We ran AM05 on BaSrO2 (R-3m) (-3.6% biaxial strain in the (11-20) plane) and found that its atomic volume is 18.2 Å³/atom.
When CoZnSi2As2 (R3m) is calculated with PBEsol, the atomic volume is 16.0 Å³/atom.
When a sheet of In2Te3 is calculated with PBE, the average nearest-neighbor distance ⟨d_NN⟩ is 2.958 angstrom, the z_max − z_min of the atomic positions is 7.090 angstrom, the cell length a is 4.272 angstrom and the ⟨d_NN⟩ (In site, 6-fold coordination) is 3.044 angstrom.
We ran r2SCAN+rVV10 on MoCrO6 (Pm) and found that its calculated lowest direct band-gap energy E_dir is 2.606 eV.
When GeSi7 (R3m) (-1.5% biaxial strain in the (0001) plane) is calculated with PBEsol (remark: doubtful: the gap is so narrow that the bands may be inverted), the hole effective mass (harmonic mean over directions) is 0.206 m_0.
Measurements on SrC2 (I4/mmm) find a = 4.11, c = 6.68 Å (tetragonal) and a density of 3.2 g/cm³ (tetragonal). When tetragonal strontium dicarbide is calculated with PBEsol, the cell length a is 4.056 angstrom, the c-axis lattice parameter is 6.753 angstrom, the D_calc is 3.337 g/cm3 and the average nearest-neighbor distance ⟨d_NN⟩ is 1.757 angstrom.
We ran r2SCAN+D3(BJ)-ATM on ScBN2 (R-3m) and found that its hole effective mass (harmonic mean over directions) is 0.497 m_0.
We ran PBE+D3 on GeSi2N4 (Pm) and found that its hole effective mass (harmonic mean over directions) is 1.096 m_0.
We ran LAK on In5PS4Cl2 (Amm2) and found that its ΔH_f is -0.73 eV/atom.
When ZrMoN2 (P-6m2) is calculated with r2SCAN, the atomic volume is 10.9 Å³/atom.
We ran LDA on W2MoC2Si (Amm2) (+2.25% shear strain between [001] and [010]) and found that its electronic density of states near the Fermi level (within about 0.2 eV) is 0.417 states/eV per atom, its E_strain is 0.755 meV atom⁻¹ and its shear stress is 0.914 GPa.
When spinel zinc thiochromite (Fd-3m) (-0.5% uniaxial strain along [001]) is calculated with WC, the highest spin moment of any atom is 3.046 μB.